Calculated properties

Sc2RhAu in P4/mmm, 197Au Mössbauer spectrum by DFT (r2SCAN) => QS(Au) -0.19 mm/s
Mg2Pd2Sn in Immm by DFT (r2SCAN) => luminous transmittance T_lum for a 10 nm thin film 35 %
Sc4Au2ZnGa in R-3m by DFT (r2SCAN) => electric field gradient (EFG) Vzz at gold nuclei 2.01 ×10²¹ V/m², Au quadrupolar asymmetry parameter ηQ 0.00, abs(CQ) for Au 26.5 MHz, highest pure quadrupole resonance frequency of gold 13.3 MHz
RhSnS in P2_1/c, vacant S site by hybrid DFT (HSE06) (remark: further charges may be stable) => (0/2−) thermodynamic transition level above the valence band edge 0.36 eV, (0/2−) thermodynamic transition level below the conduction band edge 0.19 eV
ScAg2Au in I-4m2 by DFT (r2SCAN) => electric field gradient (EFG) Vzz at gold nuclei -9.74 ×10²¹ V/m², Au quadrupolar asymmetry parameter ηQ 0.00
bismuth silicon oxide (110) [I23]/barium ditelluride (112) [I4/mcm] heterojunction by r2SCAN+rVV10 with HSE06 band edges => Ec(Bi12SiO20) - Ec(BaTe2) -0.48 eV
CsBiHgBr6 in P312 by r2SCAN+rVV10 => electric field gradient (EFG) Vzz at mercury nuclei -1.19 ×10²¹ V/m², Hg quadrupolar asymmetry parameter ηQ 0.00, abs(CQ) for Hg 11.1 MHz, highest pure quadrupole resonance frequency of mercury 5.56 MHz
L12-ordered CoPt3 by r2SCAN0 => enthalpy of formation -0.42 eV/atom
NaMnTeO6 in P-31c by r2SCAN + spin-orbit coupling => manganese orbital moment m_orb for the [0 0.61 1] spin direction -0.019 μ_B, μ_orb of Mn (spins ∥ [210]) -0.019 μ_B
NaCuO2 in C2/m, free holes by HSE06 + spin-orbit coupling => absolute Seebeck coefficient S(T = 300 K) at doping level N = 1e+18 cm⁻³ 692 μV/K, absolute Seebeck coefficient S(T = 300 K) at doping level N = 1e+19 cm⁻³ 494 μV/K, absolute Seebeck coefficient S(T = 300 K) at doping level N = 1e+20 cm⁻³ 301 μV/K, absolute Seebeck coefficient S(T = 300 K) at doping level N = 1e+21 cm⁻³ 154 μV/K
La2Y3N4 in C2/m by DFT (r2SCAN) => first-neighbor distance r(Y–N) 2.33 Å, first-neighbor distance r(La–N) 2.44 Å
La5Pt2Si2 in Cmce by DFT (r2SCAN) => electric field gradient (EFG) Vzz at platinum nuclei -4.63 ×10²¹ V/m², Pt quadrupolar asymmetry parameter ηQ 0.51
BaAu2Ga2Sn in P-3m1 by DFT (r2SCAN) => luminous transmittance T_lum for a 10 nm thin film 23 %
Rb2CuV2O4(PO4)2 in P2_1/c, evaluated at temperature T = 300 K by DFT (r2SCAN) => thermal-conductivity-weighted median phonon group velocity 1.4 km s⁻¹
BaScPt2Zn in I-4m2 by DFT (r2SCAN) => electric field gradient (EFG) Vzz at platinum nuclei 24.7 ×10²¹ V/m², Pt quadrupolar asymmetry parameter ηQ 0.86
GdOsIrSi2 in I-4m2, 189Os Mössbauer spectrum by DFT (r2SCAN) => quadrupole coupling eQV_zz at the Os site 4.38 mm/s, electric field gradient (EFG) Vzz at osmium nuclei 6.16 ×10²¹ V/m², Os quadrupolar asymmetry parameter ηQ 0.00
PtAu2 in I4/mmm, 197Au Mössbauer spectrum by DFT (r2SCAN) => QS(Au) -0.16 mm/s, electric field gradient (EFG) Vzz at gold nuclei -1.47 ×10²¹ V/m², Au quadrupolar asymmetry parameter ηQ 0.00
gold(001) coating on titanium monosilicide (001) (FeB structure) by r2SCAN+rVV10 => contact angle (CA) 0 degrees
Er2Au2In in P4/mbm by DFT (r2SCAN) => electric field gradient (EFG) Vzz at gold nuclei 18.3 ×10²¹ V/m², Au quadrupolar asymmetry parameter ηQ 0.78, abs(CQ) for Au 243 MHz, highest pure quadrupole resonance frequency of gold 133 MHz
HfVSi2O7 in C2 by r2SCAN+U => square root of the per-axis mean-square displacement (MSD) of Hf at 298 K 0.057 Å, square root of the per-axis mean-square displacement (MSD) of V at 298 K 0.068 Å, square root of the per-axis mean-square displacement (MSD) of Si at 298 K 0.060 Å, square root of the per-axis mean-square displacement (MSD) of O at 298 K 0.084 Å
MnPd3 in Fm-3m by r2SCAN + spin-orbit coupling => magnetic anisotropy constant K 0.48 MJ/m³, anisotropy energy E_ani 0.18 meV per magnetic atom
Ba2MgSnS5 in Cmc2_1 by r2SCAN+rVV10 => square root of the per-axis mean-square displacement (MSD) of Ba at 0 K 0.040 Å, square root of the per-axis mean-square displacement (MSD) of Mg at 0 K 0.063 Å, square root of the per-axis mean-square displacement (MSD) of Sn at 0 K 0.040 Å, square root of the per-axis mean-square displacement (MSD) of S at 0 K 0.057 Å
CsNaHgCl4 in P2_1/m by r2SCAN+rVV10 => electric field gradient (EFG) Vzz at mercury nuclei -21.1 ×10²¹ V/m², Hg quadrupolar asymmetry parameter ηQ 0.86, abs(CQ) for Hg 198 MHz, highest pure quadrupole resonance frequency of mercury 110 MHz
AuAsTeO6 in P-31c by r2SCAN + spin-orbit coupling (remark: The undoped crystal's own electrons and holes change the coefficient by 10 μV/K or more up to 10²¹ per cm³ at 300 K, up to 10²¹ at 600 K and up to 10²¹ at 900 K, and the second set's often at heavier doping and lower temperature too. Those values, of which some even have their sign reversed, hang on the overlap, and on giving electrons and holes the same relaxation time. r2SCAN can close a real gap) => intrinsic Seebeck coefficient at 600 K 10 μV/K, intrinsic Seebeck coefficient at 900 K -3 μV/K